DFT results

formula & symmetry & functional & remark & formation energy [eV per atom] \\
\hline
orthorhombic Al3 Sr2 & Fdd2, no. 43 & optB86b-vdW & - & -0.25 \\
orthorhombic Al1 Cu1 Se1 Te1 & I2$_1$2$_1$2$_1$, no. 24 & HSE06 hybrid DFT & - & -0.64 \\
monoclinic Ag4 Ba3 Sr1 Te6 & Cm, no. 8 & OFR2 & - & -1.13 \\
trigonal Hf3 Se5 Te1 & P31m, no. 157 & r²SCAN+D3(BJ) & - & -1.45 \\
MgAsTe & Pmn21 & DFT-LDA & doubtful: it includes the strain energy of another functional's geometry & -0.29 \\
hexagonal As1 Hg2 P1 Sr2 & P-6m2, no. 187 & rMS-RPBEl & - & -0.58 \\
trigonal Al2 Ga4 P1 Sb5 & P3m1, no. 156 & DFT-LDA & - & -0.17 \\
monoclinic ordered AgBr$_{1.5}$Cl$_{0.5}$ & Pm, no. 6 & HSE06+D3(BJ) & - & -0.35 \\
trigonal Ca2 Ni3 & P-3m1, no. 164 & HSE06 hybrid DFT & - & -0.02 \\
ThTeF2 & Pmmn & vdW-DF-cx & doubtful: it includes the strain energy of another functional's geometry & -3.05 \\
rhombohedral Al4 As2 P1 Sb1 & R3m, no. 160 & r2SCAN meta-GGA & - & -0.52 \\
PtNiAl2 & Fm-3m & RPA@r²SCAN & - & -0.81 \\
orthorhombic Hf1 O8 Si1 Sn2 & Cmm2, no. 35 & GGA-PBEsol & - & -2.36 \\
cubic Cr1 Mn2 Ru1 & Fm-3m, no. 225 & DFT-LDA & doubtful & 0.24 \\
Ga3P2As & P3m1 & PBEsol+SOC & doubtful: it includes the strain energy of another functional's geometry & -0.36 \\
tetragonal Pd6 Si1 Y1 & P4/mmm, no. 123 & AM05 & - & -0.66 \\
tetragonal Hg1 N2 Sn1 & I-42d, no. 122 & HSE06 hybrid DFT & - & 0.60 \\
tetragonal C1 Hf2 N2 Ta1 & I4/mmm, no. 139 & r2SCAN meta-GGA & - & -1.50 \\
rhombohedral Ga1 O3 Sc1 & R3c, no. 161 & r²SCAN+D3(BJ) & - & -2.97 \\
Li2MgIn & Fm-3m & vdW-DF-cx & - & -0.24 \\
orthorhombic Al1 As1 B2 P2 & Imm2, no. 44 & GGA-PBEsol & - & -0.16 \\
monoclinic As2 P1 Sb3 Sc6 & C2/m, no. 12 & HSE06 hybrid DFT & - & -1.37 \\
monoclinic Ge2 H6 K1 Na1 & Pm, no. 6 & GGA-PBEsol & - & -0.10 \\
CrMoNi8 & P4/m & DFT-LDA & doubtful: it includes the strain energy of another functional's geometry & -0.07 \\